First-principles data

## amorphous SiO2 with 4.1 OH per nm², bis(cyclopentadienyl)ruthenium adsorbed on a full inhibitor layer of butylphosphonic acid (bound by BuPO3H2 + OH* → PC4H10O3* + H2O; 3.4 per nm²), 1.45 nm² cell
transition-state theory on rev-vdW-DF2//r²SCAN+rVV10 results
remark: not checked against measurements; one patch of a glass that a learned potential made; the slab has a lower form; with estimated vibrations
Arrhenius activation energy of molecular desorption (250 °C): 0.62 eV
log10 of the rate constant of molecular desorption in s⁻¹ (150 °C): 8.9
log10 of the rate constant of molecular desorption in s⁻¹ (250 °C): 10.3
log10 of the rate constant of molecular desorption in s⁻¹ (350 °C): 11.3

## clean TiN(100), N atom (bonded to H, C and N) of intact adsorbed benzotriazole, 0.86 nm⁻² coverage
RPBE ΔSCF on r²SCAN+rVV10 geometries results
remark: not checked against measurements
core-level N 1s binding-energy shift (relative to N bonded to H, C and N in gaseous benzotriazole, after adding the adsorbate-free surface's work function): -3.02 eV

## fluorine-on-oxygen substitutional defect in amorphous indium-gallium-zinc oxide (In:Ga:Zn molar ratio of 3:1:2), average over sites, Fermi energy at the conduction band bottom, with respect to ½F2 and ½O2
r²SCAN results
remark: a learned potential made the glass; not checked against measurements; some sites trap no further electrons; some of its traps are shallow in r2SCAN, and may ionise in a larger cell
formation energy (charge -1): 0.78 eV

## single iodine solute atom on a substitutional site 2.2 Å below the (110) surface of tungsten
r²SCAN+rVV10 on rescaled rev-vdW-DF2 geometries results
remark: the same calculation in rev-vdW-DF2 missed its lab check on pure metals
substitution energy (I taken from gaseous HI minus ½ H2, W returned to solid W): 5.42 eV
segregation energy (from the like site 4.4 Å deep, negative if this site is favored): 0.22 eV

## cubic Sr2Rh (Fm-3m), relaxed using the r2SCAN functional
r²SCAN + spin-orbit coupling + Boltzmann transport with a constant mean free path results
remark: the same calculation in r2SCAN missed its lab check; the lattice has imaginary phonons at 295 K in one or more functionals
apparent carrier density from the size of the mean Hall coefficient at 295 K: 5.98 ×10²² cm⁻³
Hall mobility at 295 K per nm of mean free path: 0.623 cm²/(V s)

## bare Pt(111), reaction MoCl5 → MoCl4* + Cl* at a full inhibitor layer of bis(dimethylamino)dimethylsilane (bound by SiMe2(NMe2)2 → SiC6H17N2* + ½ H2; 1.2 per nm²), less one molecule per cell,, 1.67 nm² cell
r²SCAN+rVV10 results
Bader charge of the reacting Pt atom at the transition state: 0.14 e
Bader charge of the reacting Mo atom at the transition state: 1.68 e
Bader charge of the reacting Cl atom at the transition state: -0.43 e

## aqueous cleavage of the Al-N bond of [Al(OH)3-NH2]⁻ (a cluster model of AlN in an alkali) by water, hydrolysis in pure H₂O, 3 explicit waters in addition to the reactants
r²SCAN-D4/SMD//B3LYP-D4 results
remark: this method missed its lab check; the metal has fewer neighbors than in many solids, so may react far more easily than its film; the metal may hold too few waters; ωB97M-V's barriers on metals are below measured ones
Gibbs energy barrier at 25 °C (largest rise from the reactants or any minimum reached first): 9.4 kJ/mol
log10 of the Eyring rate per bond in s⁻¹ (25 °C, in pure water): 11.2

## gas-phase ion-pair dissociation e⁻ + SiHClBrI → SiHClBr⁺ + I⁻ + e⁻
r²SCAN-D4//ωB97X-D3(BJ) results
remark: not checked against measurements
thermochemical threshold energy at 0 K: 7.82 eV